{"compound": "2H-WSe2", "space_group": "P63/mmc", "system": "Re on W's site next to interstitial H, 2H polytype, at the measured lattice, charge 0, atom: W with 1 H at 1.81 Å and 6 Se at 2.52 to 2.58 Å, 1.8 Å from the defect", "method": "r2SCAN ΔSCF", "remark": "such values missed their lab check, which had only other elements", "W 4f XPS chemical shift relative to the defect-free host [eV]": 0.16, "initial-state contribution to the W 4f core-level shift relative to the perfect crystal [eV]": 0.13, "final-state relaxation contribution to the W 4f BE shift from the perfect-lattice value [eV]": 0.03}